formula, symmetry, system, method, electron affinity χ [eV]
In2AlAsSb2, I-4m2, "(100) surface, 8.8 Å film", r²SCAN+rVV10, 3.91